DFT results

- In₃P₂As (space group No. 156), Ru_In (next to 1 As and 3 P), 1 of 12 replaced: HSE06 (remark: doubtful) net μ_spin per cell 0.500 μB, largest atomic spin magnetic moment 0.315 μB
- t-HfO₂, N_O, doped with 25% nitrogen and biaxially strained by -2% in the (001) plane: WC (remark: doubtful: the moment doesn't fit the electron count, so bands are partly filled on this k-mesh) net μ_spin per cell 0.744 μB, largest atomic spin magnetic moment 0.517 μB
- GaAl₅N₆ (space group No. 156), Si_Al (site 3 of 5), doped with 5% silicon: HSE03 (remark: doubtful) net μ_spin per cell 0.000 μB, largest atomic spin magnetic moment 0.000 μB
- CdI2, Al substituting for Cd in a sheet, under +2.25% of biaxial strain in its plane, 14.3% Al: HSE06@PBE (remark: doubtful) net μ_spin per cell 1 μB
- BeCo₂O₃ (space group No. 44), neutral V_O (next to 1 Be), supercell of 30 atoms: PBE net μ_spin per cell 0.000 μB, largest atomic spin magnetic moment 2.245 μB
- ordered W₀.₅Mo₀.₅S₂ (space group No. 187), Sb_Mo, +2% biaxial strain in the (0001) plane, 1/4 doping: HSE06 (remark: doubtful) net μ_spin per cell 0.500 μB, largest atomic spin magnetic moment 0.110 μB
- NiO (space group No. 166), Fe_Ni, 1 of 14 replaced: r2SCAN net μ_spin per cell 2.001 μB, largest atomic spin magnetic moment 3.531 μB
- BiSbTe₃, Sn_Sb in a sheet, 1 of 4 replaced: PBE+rVV10L (remark: doubtful: the moment doesn't fit the electron count, so bands are partly filled on this k-mesh) net μ_spin per cell 0.648 μB, largest atomic spin magnetic moment 0.094 μB
- ScZnInO₄ (space group No. 160), Pb_Sc, 1 of 4 replaced: PBEsol (remark: doubtful) net μ_spin per cell 0.120 μB, largest atomic spin magnetic moment 0.020 μB
- Ge₂CO₂ (space group No. 119), neutral V_Ge, supercell of 25 atoms: vdW-DF-cx net μ_spin per cell 2 μB, largest atomic spin magnetic moment 0.690 μB
- Zn₂SiO₄ (space group No. 122), B_Si, 1 of 4 replaced: PBE net μ_spin per cell 1 μB, largest atomic spin magnetic moment 0.154 μB
- CdZnSiO₄ (space group No. 24), P_O (site 2 of 2), 1 of 16 replaced: PBEsol net μ_spin per cell 1 μB, largest atomic spin magnetic moment 0.310 μB
- ordered Ga₀.₂Al₀.₈P (space group No. 8), neutral Cuᵢ, supercell of 30 atoms: HSEsol (remark: doubtful) net μ_spin per cell 0.500 μB, largest atomic spin magnetic moment 0.036 μB
- ordered Sn₀.₅Si₀.₅O₂ (space group No. 65), N_O (next to 1 Si), in-plane biaxial strain of +0.8%, (001)-oriented ({001} in the tetragonal setting), 1 of 16 sites doped: r2SCAN net μ_spin per cell 1 μB, largest atomic spin magnetic moment 0.580 μB
- W₂MoS₆, neutral Mo_S (next to 2 Mo and 1 W) in a sheet, supercell of 27 atoms: PBEsol net μ_spin per cell 2 μB
- LaAlO3 (space group Imma), neutral La vacancy, 40-atom cell: PBEsol (remark: doubtful: the moment doesn't fit the electron count, so bands are partly filled on this k-mesh) net μ_spin per cell 0.818 μB, largest atomic spin magnetic moment 0.038 μB